DFT results

| Formula | Space group | Functional | Remark | Electron band mass [mₑ] |
|---|---|---|---|---|
| Zn₃WN₄ | I4̄2m | DFT-r2SCAN | - | 0.66 |
| SrMg₂BiSb | Cmcm | DFT-r2SCAN | doubtful | 0.32 |
| AlSiO₃ | P3̄1m | DFT (LDA) | - | 1.17 |
| Cs₂AuSb | Cmcm | rMS-RPBEl | - | 0.55 |
| Cs₄Na₄PoTe₃ | I4mm | DFT-PBEsol | - | 0.21 |
| RaHfO₃ | Pm3̄m | r2SCAN+D3(BJ)-ATM | - | 0.51 |
| K₂WO₄ | Fd3̄m | LMBJ | doubtful | 4.91 |
| Rb₆H₄IBr | C2/m | optB88-vdW | - | 0.45 |
| SnHfSi₂O₈ | P2/m | DFT-r2SCAN | - | 0.58 |
| Pb4SSe2Te | Cmmm | MS1 | doubtful | 0.14 |
| Cd4BeTe5 | Imm2 | DFT-PBEsol | - | 0.09 |
| InGaS₂ | Ima2 | DFT (LDA) | - | 0.22 |
| SrAl₂S₄ | I422 | DFT-r2SCAN | - | 0.58 |
| CaCuBiTe₃ | P2₁/m | DFT-PBEsol | doubtful | 0.29 |
| MgSc₂Se₄ | I4̄2m | DFT (LDA) | - | 1.09 |
| CsIn3Br4 | Cmmm | DFT-r2SCAN | doubtful | 0.39 |